compound	symmetry	system	theory	remark	result
monoclinic Al$_{2}$TeS$_{5}$	C2/m, monoclinic	-	r²SCAN+rVV10	-	net moment 0.00 μB per atom
triclinic Mg$_{2}$MnRuN$_{4}$	P1, triclinic	-	r²SCAN	-	largest atomic moment 2.61 μB; magnetisation 0.00 T; lead of parallel spins over the best other order -12 meV per magnetic atom
CuAuGeSe3	Cc	-	r²SCAN+rVV10	-	density 6.84 g/cm³; energy above competing phases 88 meV/atom; cohesive energy 3.51 eV/atom
AgFe4F14	P21/m	(100) surface	r²SCAN+U	-	ionization potential 8.26 eV
trigonal Sc$_{4}$B$_{3}$Bi	P3, trigonal	-	r²SCAN	-	volume 16.7 Å³ per atom
orthorhombic Bi$_{2}$PN	Cmc2$_{1}$, orthorhombic	-	r²SCAN+rVV10	-	volume 25.3 Å³ per atom
rhombohedral CuNbO$_{3}$	R3c, rhombohedral	-	r²SCAN+U	-	shear modulus 42 GPa; Young's modulus 115 GPa
tetragonal Mn$_{2}$Fe$_{5}$GaN$_{8}$	I-4m2, tetragonal	(301)-oriented surface	r²SCAN	-	surface energy 1.54 J/m²
hexagonal V$_{2}$MoSe$_{6}$	P6$_{3}$/mmc, hexagonal	-	r²SCAN+rVV10	the magnetic order is undecided	largest atomic moment 1.04 μB; magnetisation 0.00 T; lead of parallel spins over the best other order -1 meV per magnetic atom
hexagonal Mn$_{3}$ZrN$_{3}$	P6$_{3}$/mmc, hexagonal	-	r²SCAN	-	volume 11.8 Å³ per atom
tetragonal magnesium metaborate (MgB$_{2}$O$_{4}$)	I422, tetragonal	-	r²SCAN	-	shear modulus 61 GPa; Young's modulus 159 GPa
orthorhombic Mn$_{4}$Ir$_{2}$AlB$_{2}$	Cmmm, orthorhombic	-	r²SCAN	-	bulk modulus 174 GPa
rhombohedral Cr$_{3}$MnSi$_{4}$	R3, rhombohedral	-	r²SCAN	-	net moment 0.73 μB per atom
rhombohedral Al$_{3}$SbTe$_{3}$	R3m, rhombohedral	-	diffusion Monte Carlo on cohesion (with LDA's fixed nodes)	-	cohesive energy by diffusion Monte Carlo 3.37 eV per atom
tetragonal Al$_{2}$SeO$_{6}$	P4$_{2}$/mnm, tetragonal	-	HSE06	-	net moment 0.00 μB per atom
rhombohedral TbTiVN$_{4}$	R3m, rhombohedral	-	r²SCAN	-	energy of formation -1.35 eV per atom